First-principles data

| Crystal | Space group | System | Functional | Result |
|---|---|---|---|---|
| PbSi₆C₃ | R3m | - | mBEEF | average DOS within approximately ±0.2 eV of the Fermi level 0.137 states/eV per atom |
| CdCuTiSe4 | I-4 | - | LDA | average DOS within approximately ±0.2 eV of the Fermi level 0.609 states/eV per atom |
| hafnium germanide HfGe | P6₃/mmc | - | HSE06 | average DOS within approximately ±0.2 eV of the Fermi level 0.272 states/eV per atom; average electron speed at the Fermi level 6.219 10⁵ m/s |
| Cd₂NF | I4₁/amd | - | LDA | average DOS within approximately ±0.2 eV of the Fermi level 0.108 states/eV per atom |
| CoIrNi₄Zn₂C₂ | I4/mmm | - | HSE06 | average DOS within approximately ±0.2 eV of the Fermi level 0.300 states/eV per atom; modulus of rigidity (Hill average) 93.23 GPa; Hill-averaged Young's modulus 246.3 GPa; elastic constant C11 316.1 GPa; elastic constant C12 196.3 GPa; elastic constant C13 128.1 GPa |
| molybdenum aluminum oxide MoAlO₂ | R-3m | pressurized to 4 GPa | HSE06 | average DOS within approximately ±0.2 eV of the Fermi level 0.179 states/eV per atom; average electron speed at the Fermi level 8.861 10⁵ m/s |
| Zr₄C₃P | R-3m | - | PBEsol | average DOS within approximately ±0.2 eV of the Fermi level 0.172 states/eV per atom; modulus of rigidity (Hill average) 145.9 GPa; Hill-averaged Young's modulus 354.2 GPa; elastic constant C11 389.3 GPa; elastic constant C12 107.1 GPa; elastic constant C13 123.9 GPa |
| Sc-Ni-Al compound Sc₂NiAl₃ | R-3m | - | PBEsol+SOC | average DOS within approximately ±0.2 eV of the Fermi level 0.781 states/eV per atom |
| La₄ScSbSe₂ | P2/m | with the lattice vectors of La₄BiSbSe₂ | PBEsol | average DOS within approximately ±0.2 eV of the Fermi level 1.349 states/eV per atom |
| copper selenide Cu₃Se₂ | R32 | - | LDA | average DOS within approximately ±0.2 eV of the Fermi level 0.859 states/eV per atom |
| Ca2Au2Ga3Al | Cm | +3.6% uniaxial strain along [100] | PBEsol | average DOS within approximately ±0.2 eV of the Fermi level 0.297 states/eV per atom; E_strain 8.499 meV per atom; uniaxial tensile stress (negative in compression) 3.837 GPa |
| Mg-Ir-Au-In compound Mg₄IrAuIn₂ | P-6m2 | - | LDA | average DOS within approximately ±0.2 eV of the Fermi level 0.362 states/eV per atom |